Formula & Functional & Remark & Result \\
\hline
amorphous Zr54Al21Nb16Si9 oxide & r²SCAN+rVV10 & a learned potential made the glass & density 4.728 g/cm³; Young's modulus 124 GPa; mean coordination of the cations 5.79; mean bond length 2.023 Å; formation energy -3.36 eV/atom \\
amorphous Si45Al25K16P14 oxide & r²SCAN+rVV10 & a learned potential made the glass & density 2.337 g/cm³; Young's modulus 56.6 GPa; mean coordination of the cations 4.60; mean bond length 1.986 Å; formation energy -2.90 eV/atom \\
amorphous Ge36Sb34Te30 & r²SCAN+rVV10 & a learned potential made the glass & density 5.750 g/cm³; Young's modulus 35.0 GPa; mean coordination 3.18; mean bond length 2.727 Å; formation energy 0.0975 eV/atom \\
glassy As$_{40}$Ga$_8$Se$_{52}$ & r²SCAN+rVV10 & a learned potential made the glass & density 4.471 g/cm³; Young's modulus 17.5 GPa; mean coordination 2.64; mean bond length 2.434 Å; formation energy -0.120 eV/atom \\
glassy Si$_{0.52}$Al$_{0.25}$La$_{0.23}$O$_x$N$_y$ (N/(N+O) = 0.1) & r2SCAN & a learned potential made the glass & computed gap with tail states 3.77 eV \\
amorphous Ge17As8Te75 & r²SCAN+rVV10 & a learned potential made the glass & density 5.411 g/cm³; Young's modulus 19.6 GPa; mean coordination 2.49; mean bond length 2.691 Å; formation energy 0.0832 eV/atom \\
amorphous In54Sn32Ga14 oxide & r²SCAN+rVV10 & a learned potential made the glass & density 6.626 g/cm³; Young's modulus 123 GPa; mean coordination of the cations 5.65; mean bond length 2.102 Å; formation energy -1.82 eV/atom \\
non-crystalline B$_{17}$Co$_{74}$Hf$_9$ & r2SCAN & a learned potential made the glass & density 9.467 g/cm³; mean coordination 12.1; mean bond length 2.477 Å; formation energy -0.0448 eV/atom \\
amorphous Ti68La32 oxide & r2SCAN & a learned potential made the glass & static dielectric constant 29.4 \\
glassy Al$_{0.59}$Si$_{0.16}$Ba$_{0.14}$Sc$_{0.11}$O$_{1.51}$ & r²SCAN+rVV10 & a learned potential made the glass & density 3.521 g/cm³; Young's modulus 105 GPa; mean coordination of the cations 5.00; mean bond length 2.050 Å; formation energy -3.27 eV/atom \\
amorphous Si79Mg21 oxynitride with 64% N & r²SCAN with HSE06's shift & a learned potential made the glass & computed Tauc gap 5.16 eV; refractive index at 633 nm 1.865 \\
glassy Se$_{23}$Si$_{37}$Te$_{40}$ & r²SCAN with HSE06's shift & a learned potential made the glass & refractive index at 1550 nm 2.634 \\
amorphous As48Si11.5Se21.5Te19 & HSE06 & a learned potential made the glass & computed gap without tail states 1.79 eV \\